Simulation summary

Compound, Symmetry, Theory, Enthalpy of formation [eV/atom]
BaCdPt2Al, I-4m2, r2SCAN+D3(BJ)-ATM, -0.7